Simulation summary

α-ZnP2O6 (space group C2/c) | hybrid DFT (HSE06) | formation energy -2.1 eV per atom; vs observed: ZnP2O6 (phase not stated): formation enthalpy = -497.9 kcal/mol (single crystal, 298.15 K)